Task: estimate the GGA-PBEsol result for a neutral Se vacancy in a sheet of Sb2SSeTe (20-atom cell).
Answer: height between the outermost atoms 6.921 Å, mean outward shift of the defect site's first shell of neighbours -0.121 Å and largest shift of a host atom 0.328 Å

Q: What does r²SCAN give for a neutral vacant Bi site (Va_Bi) in a sheet of ordered BiSbS1.5Te1.5 (supercell size: 20 atoms)?
A: The height between the outermost atoms is 7.892 Å, the mean outward shift of the defect site's first shell of neighbours is 0.127 Å and the largest shift of a host atom is 0.572 Å.

Task: estimate the HSE06+D3 result for a nanosheet of NaH2I (#11) (number of layers: 2) (remark: doubtful: the cell may not be fully relaxed).
Answer: height between the outermost atoms 17.62 Å and mean spacing of the layers 9.508 Å

Task: estimate the HSE result for a neutral vacant Ge site (Va_Ge) (site 2 of 2) in a sheet of GeAs2 (supercell size: 48 atoms).
Answer: height between the outermost atoms 6.057 Å, mean outward shift of the defect site's first shell of neighbours -0.633 Å and largest shift of a host atom 2.205 Å

Task: estimate the GGA-PBEsol result for a neutral vacant S site (Va_S) (site 2 of 7) in a sheet of ordered HfS1.75Se0.25 (supercell size: 36 atoms).
Answer: height between the outermost atoms 3.301 Å, mean outward shift of the defect site's first shell of neighbours 0.368 Å and largest shift of a host atom 0.390 Å

Q: What does r²SCAN give for a neutral vacant Mo site (Va_Mo) in a sheet of Mo2HfO8 (supercell size: 33 atoms)?
A: The height between the outermost atoms is 6.861 Å, the mean outward shift of the defect site's first shell of neighbours is -0.664 Å and the largest shift of a host atom is 1.987 Å.

Task: estimate the r²SCAN result for a neutral vacant S site (Va_S) (next to 1 As and 2 In) in a sheet of InAsS3 (supercell size: 20 atoms).
Answer: height between the outermost atoms 6.660 Å, mean outward shift of the defect site's first shell of neighbours -0.207 Å and largest shift of a host atom 0.744 Å

Task: estimate the HSE result for Se substituting for S (next to 1 Sb) in a sheet of SbS2 (1 in 20).
Answer: height between the outermost atoms 2.578 Å and mean distance from the doped site to its nearest neighbour 2.539 Å

Q: What does r²SCAN give for a neutral Br-on-Cl antisite in a sheet of AgBrCl (36-atom cell)?
A: The height between the outermost atoms is 3.241 Å, the mean outward shift of the defect site's first shell of neighbours is 0.000 Å and the largest shift of a host atom is 0.046 Å.

Task: estimate the GGA-PBEsol result for Te substituting for Se (site 1 of 2) in a sheet of Ge4SSe3 (8.33% Te).
Answer: height between the outermost atoms 2.932 Å, mean distance from the doped site to its 5 nearest neighbours 2.881 Å and change in area per atom 0.913 %

Q: What does r²SCAN give for a neutral As-on-Se antisite in a sheet of Te2As2Se (60-atom cell)?
A: The height between the outermost atoms is 6.588 Å, the mean outward shift of the defect site's first shell of neighbours is -0.087 Å and the largest shift of a host atom is 0.089 Å.

Task: estimate the r²SCAN result for a neutral vacant Cd site (Va_Cd) in a sheet of CdI2 (supercell size: 36 atoms).
Answer: height between the outermost atoms 3.488 Å, mean outward shift of the defect site's first shell of neighbours 0.066 Å and largest shift of a host atom 0.081 Å